Computed values

| Compound | Space group | System | Theory | Result |
|---|---|---|---|---|
| PdNi4Cu4 | I4/mmm | (100) surface, 7.6 Å film | DFT-PBEsol | electronic density of states near the Fermi level (within about 0.2 eV) 1.153 states/eV per atom; spin polarization near the Fermi level -67.82 %; maximum atom-resolved spin moment 0.666 μB |
| Sc2N (scandium nitride) | P63mc | - | optPBE-vdW | electronic density of states near the Fermi level (within about 0.2 eV) 0.798 states/eV per atom |